DFT results

cubic ZnS (F-43m) with Al on 6.25% of the Zn sites (1.6×10²¹ cm⁻³) (periodic array of neutral dopants, at the undoped r2SCAN lattice, no spin-orbit coupling) was studied in TASK on r2SCAN geometries (remark: the same calculation in HSE06 missed its lab check; the sampled k-points may miss some valleys), where its optical m* for n-type carriers equals 0.503 m₀ and its unscreened plasma frequency equals 2.09 eV.